crystal  system  method  remark  result
F in-diffusion at Si/Ti-terminated Ti5Si3(0001)  the most weakly bound atom of an adsorbed layer of 4.2 F atoms/nm² (2 per cell), with the others left on the surface, from its most stable site up to 2.15 Å deep to that 2.15 to 4.3 Å deep  BEEF-vdW + harmonic transition-state theory on rescaled rev-vdW-DF2 geometries and vibrations  not checked against measurements; run without spin, though it may be magnetic  log10 of the rate coefficient in 1/s at 200 °C -4.4; log10 of the rate coefficient in 1/s at 300 °C -1.4; log10 of the rate coefficient in 1/s at 400 °C 0.7
the reaction 3 MoH2Cp2(g) + SiCl4(g) + 14 H2(g) → Mo3Si(s) + 15 C2H4(g) + 4 HCl(g)  -  ωB97M(2) with measured sublimation enthalpies and rev-vdW-DF2's formation energy of the solid  the same calculation in ωB97M-V missed its lab check  reaction enthalpy ΔH at T = 298 K 2.33 eV
gas-phase dissociation MoEtCl4 → MoEtCl3 + Cl  -  CCSD(T)//ωB97X-D3(BJ)  not checked against measurements; some of this molecule's thresholds have a large triples correction  bond dissociation energy (BDE) at 0 K 2.20 eV
4H-SiC  vanadium-on-C substitution, on the 2a site with 4 Si neighbours at a mean 1.89 Å  DD-RSH-CAM  this method missed its lab check on levels  full width at half maximum of the emission band at 300 K for electron capture at charge +2 0.41 eV